Simulation summary

Formula & Symmetry & System & Method & Remark & Result \\
\hline
RhAgCu4 & P4/mmm & - & GGA-PBEsol & - & theoretical band gap Eg 0.0 eV \\
cubic PtIrScMg & F4̄3m, no. 216 & - & r²SCAN & - & Fermi-surface average of vF 4.704 10⁵ m/s; polarization-averaged intraband plasma energy 3.600 eV; product of resistivity and electron mean free path, averaged over directions 25.39 10⁻¹⁶ Ω m² \\
tetragonal TiNbSi & I4/mmm, no. 139 & same cell size and shape as ZrTiSi & r2SCAN+rVV10 & - & theoretical band gap Eg 0.0 eV \\
tetragonal K₃CsH₄ & I4/mmm, no. 139 & +0.8% equibiaxial strain in (001) & r²SCAN & - & theoretical direct gap Eg,dir 2.970 eV \\
Sc2InN3 & Immm & at 10 GPa & r²SCAN & without LO-TO splitting & ω_max(Γ) 593 cm-1 \\
cubic AlCu₂Pt & F4̄3m, no. 216 & - & HSE06 & - & incompressibility 166 GPa \\
hexagonal Sc₂GeTe & P6₃/mmc, no. 194 & - & LDA & - & electronic DOS in a window of about ±0.2 eV centered on the Fermi energy 0.243 states/eV per atom \\
tetragonal LiAu & I4₁/amd, no. 141 & - & HSE06 & - & electronic DOS in a window of about ±0.2 eV centered on the Fermi energy 0.248 states/eV per atom; Fermi-surface average of vF 9.952 10⁵ m/s \\
monoclinic AlZnCuSe₃ & Cm, no. 8 & - & HISS & - & conduction-band effective mass 0.17 m₀ \\
cubic AlY₂Mg & Fm3̄m, no. 225 & - & WC & - & theoretical band gap Eg 0.0 eV \\
tetragonal AlKSiO₄ & I4̄, no. 82 & - & MACE-MPA-0 (machine-learned potential) & without LO-TO splitting & ω_max(Γ) 988 cm-1 \\
tetragonal Ga₄CuAu & P4/mmm, no. 123 & - & GGA-PBEsol & - & ρ0λ along c 11.96 10⁻¹⁶ Ω m² \\
orthorhombic IrVZr & Imma, no. 74 & - & PET-OMat-S (machine-learned potential) & - & ΔHf -0.7 eV atom⁻¹ \\
trigonal Zn₃Pb₃SeTe₅ & P3m1, no. 156 & at p = 1.5 GPa & GGA-PBEsol & without LO-TO splitting & ω_max(Γ) 203 cm-1 \\
hexagonal IrNi₂ & P6̄m2, no. 187 & - & optB88-vdW & - & total magnetic moment per atom 0.3 μB per atom \\
tetragonal NiAgNbTa & P4mm, no. 99 & - & HISS+SOC & - & theoretical band gap Eg 0.0 eV \\
orthorhombic Ga₂Ag₃Ca & Cmmm, no. 65 & ε_biax = +2% in the (001) plane, all other strains zero & rev-vdW-DF2 & - & theoretical band gap Eg 0.0 eV \\
Li2SnSe3 & Imm2 & - & B3LYP & - & incompressibility 26 GPa \\
trigonal Sn₃TiS₆Te₂ & P3m1, no. 156 & -4.5% axial strain in the [112̄0] direction & r2SCAN+D3(BJ) & - & average transverse strain 1.185 % \\
rhombohedral VTi₃C₂ & R3̄m, no. 166 & - & GGA-PBEsol & - & lowest zone-centre optic mode frequency (negative when imaginary) 167.8 cm-1; ab-plane electron-phonon resistivity at 300 K 39.30 uOhm cm; phonon-induced electrical resistivity in the c direction at 300 K 44.23 uOhm cm; electron-phonon coupling constant λ 0.416; mean free path of electrons at 300 K 3.639 nm \\
Mg2PtAg & P4/mmm & - & r2SCAN-L & - & theoretical band gap Eg 0.0 eV \\
tetragonal Cs₂TeF₄Br₂ & I4/mmm, no. 139 & - & GGA-PBEsol & - & ΔHf -2.1 eV atom⁻¹ \\
hexagonal CdCaAsH & P6₃mc, no. 186 & - & GGA-PBEsol & - & C13 29.98 GPa; C33 73.76 GPa; C44 36.81 GPa; ν (Hill average) 0.232; aggregate compressional wave velocity VP 4.447 km s⁻¹; S-wave velocity of the polycrystalline material 2.628 km s⁻¹ \\
tetragonal MgCaCs₂As₂ & P4̄m2, no. 115 & - & r2SCAN+rVV10 & - & ΔHf -0.9 eV atom⁻¹ \\